First-principles data

* rock-salt tin monophosphide (Fm3̄m): SCAN volume 21.4 Å³ per atom
* Ta₂Se (P4/nmm), uniaxial [100] strain of +2.4%, laterally clamped: r²SCAN+D3(BJ) mean distance to the nearest neighbour 2.727 Å, shortest distance from Ta to its first shell of neighbours 2.685 Å, longest distance from Ta to its first shell of neighbours 3.444 Å
* Ti₂As (I4/mmm): DFT-r2SCAN formation energy -0.95 eV per atom
* MgCd₅S₄Se₂ (Cm): AM05 volume 26.0 Å³ per atom
* Fe₂Zn₂Ge (P3̄m1): LAK net magnetic moment 0.98 μB per atom
* Cd2ZnSeTe2 (I-4m2), +1.2% shear strain between [001] and [100]: DFT (LDA) energy relative to the unstrained cell 0.333 meV/atom, shear stress 0.307 GPa
* ZrAl3-type Pd3In (I4/mmm), +2% biaxial strain in the (100) plane, other dimensions held: PET-MAD-S 1.6 (machine-learned potential) (remark: without LO-TO splitting) highest zone-center phonon frequency 176 cm⁻¹
* Sn₄PbGeSi₂ (Cm): LAK (remark: doubtful: it includes the strain energy of another functional's geometry) formation energy 0.22 eV per atom
* Zn₅S₄Te (R3m): DFT-r2SCAN formation energy -0.86 eV per atom
* LaAgSeS (P3m1): DFT-HSE06 volume 27.5 Å³ per atom
* ScAuTe₂ (R3̄m): BLYP mean electron effective mass 0.26 electron masses
* CsInO₂ (R3̄m): MACE-MPA-0+D3(BJ) (machine-learned potential) volume 17.3 Å³ per atom
* Ga₅N₃O₃ (Pmm2): DFT-HSE06 bulk modulus 121 GPa
* In3Al2NP4 (Imm2): SevenNet-l3i5 (machine-learned potential) elastic Debye temperature 339.9 K
* Cu₂ZnCdV₂O₈ (C2/m), under biaxial strain of +1.5% in the (001) plane: DFT-r2SCAN computed smallest direct gap 1.368 eV
* MoWRh₄Cu₂ (Cmmm): PET-MAD-S 1.6 (machine-learned potential) volume 13.7 Å³ per atom
* Mg₄Te₃Se (Pm3̄m): DFT-PBEsol volume 24.5 Å³ per atom
* stibnite-type bismuth sulphide, uniaxial [001] strain of -2.4%, laterally clamped: rVV10 energy relative to the unstrained cell 3.222 meV/atom, uniaxial stress, positive in tension -1.697 GPa
* Zr₂TaSiC₄ (P3m1): DFT-HSE06 (remark: without LO-TO splitting) highest zone-center phonon frequency 756 cm⁻¹
* full-Heusler LuPd₂Sn: DFT (LDA) density of states within about 0.2 eV of the Fermi level 0.441 states/eV per atom, mean Fermi velocity 5.598 10⁵ m/s
* NbCu₂ (I4/mmm): DFT-r2SCAN density 8.888 g/cm³, mean distance to the nearest neighbour 2.568 Å, lattice constant a 2.734 Å, lattice constant c 11.00 Å, mean distance from the Cu site to its 10 nearest neighbours 2.639 Å
* MgTiCuZn (F4̄3m), under biaxial strain of +1% in the (110) plane: DFT-r2SCAN density 5.465 g/cm³, mean distance to the nearest neighbour 2.693 Å, shortest distance from Zn to its first shell of neighbours 2.695 Å, longest distance from Zn to its first shell of neighbours 2.720 Å, strain normal to the (110) plane -0.533 %
* GaAlIn₂PAs₃ (Pmm2): r²SCAN-L computed band gap 0.71 eV
* Ga₂Al₃P₂Sb₃ (R3m): DFT-PBEsol (remark: doubtful) lattice thermal conductivity along the c axis at 300 K 13.12 W/(m K)